Formula & System & Method & Remark & Minimum Hf–O bond length [angstrom] & Longest Hf–O bond length [angstrom] & r(Hf_surf–Cl_ads) [angstrom] \\
\hline
bare m-HfO$_2$(001) surface & surface Hf atom (bonded to 5 O, and to Cl of the adsorbate; 0.9 Å below the adsorbate-free surface's top heavy atom; one of 2 alike) beside intact adsorbed AlCl3, coverage 0.95 × 10¹⁴ cm⁻² & r2SCAN+rVV10 & the surface is metastable, as it has a lower form; at best metastable, as a reacted form is lower & 1.98 & 2.41 & 2.53 \\